DFT results

Compound; Symmetry; Method; Remark; Result
NiAl2GeO6; R3; r2SCAN+U; the magnetic order is undecided; "highest magnetic moment on any atom 1.68 μ_B; Js 0.00 T; energy gain of the FM state over the most stable alternative spin configuration -0.4 meV per magnetic atom"
CaFe5O8; I-4m2; r2SCAN+U; -; "highest magnetic moment on any atom 4.01 μ_B; Js 1.15 T; energy gain of the FM state over the most stable alternative spin configuration -47 meV per magnetic atom"
Rb2FeCl5; P4/mmm; r2SCAN+U; -; "highest magnetic moment on any atom 4.03 μ_B; Js 0.00 T; energy gain of the FM state over the most stable alternative spin configuration -106.2 meV per magnetic atom"
LiMn2VS4; I-42m; DFT (PBE); -; highest magnetic moment on any atom 3.82 μ_B
RbFe(SeO4)2; C2/m; DFT (r2SCAN); -; "highest magnetic moment on any atom 3.93 μ_B; Js 0.00 T; energy gain of the FM state over the most stable alternative spin configuration -12 meV per magnetic atom"
Ba2CrS4; P2_1/m; DFT (r2SCAN); -; "highest magnetic moment on any atom 1.78 μ_B; Js 0.12 T; energy gain of the FM state over the most stable alternative spin configuration 2 meV per magnetic atom"
Mn2VOF5; P1; r2SCAN+U; -; "highest magnetic moment on any atom 4.23 μ_B; Js 0.00 T; energy gain of the FM state over the most stable alternative spin configuration -6 meV per magnetic atom"
Cr2V3F12; P2; r2SCAN+U; -; "highest magnetic moment on any atom 2.39 μ_B; Js 0.00 T; energy gain of the FM state over the most stable alternative spin configuration -51 meV per magnetic atom"
Mn4Al; P41212; DFT (r2SCAN); -; "highest magnetic moment on any atom 3.62 μ_B; Js 0.00 T; abs(P(EF)) 0.0 %; energy gain of the FM state over the most stable alternative spin configuration -227 meV per magnetic atom"
TiFeAs; I4/mmm; DFT (r2SCAN); the magnetic order is undecided; "highest magnetic moment on any atom 2.67 μ_B; Js 0.63 T; abs(P(EF)) 8 %; energy gain of the FM state over the most stable alternative spin configuration 2.5 meV per magnetic atom"
Gd(OH)Se; P2_1/m; r2SCAN+rVV10; -; "highest magnetic moment on any atom 6.89 μ_B; Js 0.00 T; energy gain of the FM state over the most stable alternative spin configuration -3 meV per magnetic atom"
PdGeF6; R-3; DFT (PBE); -; "highest magnetic moment on any atom 1.39 μ_B; Js 0.00 T; energy gain of the FM state over the most stable alternative spin configuration -7 meV per magnetic atom"